At the r²SCAN on HSE06 geometries level, the yttrium–hydrogen complex (Y_Hf–Hᵢ) in monoclinic HfO₂ (charge +1, spin 1/2, about C1 symmetry, nucleus: O with 3 Hf at 2.05 to 2.14 Å, 2.68 Å from the atom with the most spin) (remark: in a test radical the isotropic part was over 25% off the all-electron value) shows an isotropic ¹⁷O hyperfine coupling a of -4.99 MHz and an axial ¹⁷O hyperfine coupling b (A∥ = a + 2b) of -7.31 MHz.